Calculated properties

RPA@PBEsol//r2SCAN+rVV10 gives atomic Cl adsorbed on bare cubic TaN(100), distorted (coverage 0.65 per nm²) (remark: not checked against measurements; the thin slab distorts; the surface is metastable, as it has a lower form) an adsorption energy (negative if bound) of -3.99 eV.
r2SCAN-D4//ωB97X-D3(BJ) gives the gas-phase dissociative ionization e⁻ + NEt2 → CH3CH2NCH2⁺ + CH3 + 2 e⁻ (parent molecule: diethylaminyl radical) (remark: not checked against measurements) a thermochemical threshold energy at 0 K of 9.63 eV.
r2SCAN with HSE06 band edges gives nitrogen substituting for fluorine (N_{F}) in alpha-aluminium fluoride (R-3c) a zero phonon line (hole capture at charge -1) of 7.03 eV, a relaxation energy (hole capture at charge -1) of 1.82 eV, a mean phonon energy (hole capture at charge -1) of 70 meV, a lower bound on the Huang Rhys factor (hole capture at charge -1) of 26.0, a classical barrier to nonradiative capture (hole capture at charge -1) of 3.72 eV and an emission width at 300 K (hole capture at charge -1) of 0.90 eV.
r2SCAN meta-GGA gives an O vacancy holding one H in amorphous In-Ga oxide (In:Ga = 3:1) (mean over sites, Fermi level at the conduction band minimum, against ½O2 and ½H2) (remark: a learned potential made the glass; not checked against measurements; some of its traps are shallow in r2SCAN, and may ionise in a larger cell) a formation energy (charge -1) of 5.30 eV.